We ran r²SCAN on HSE06 geometries on La on Hf's site next to W on Hf's site in monoclinic HfO2 (P21/c) (charge -2, spin 3/2, about C1 symmetry, nucleus: W with 6 O at 2.03 to 2.20 Å, part of the defect and with the most spin) (remark: transition-metal guests' couplings missed their lab check; the orbital term is left out, and may be large; the isotropic part lacks core polarization; in a test radical the isotropic part was over 25% off the all-electron value) and found that its axial ¹⁸³W hyperfine coupling b (A∥ = a + 2b) is 1.67 MHz.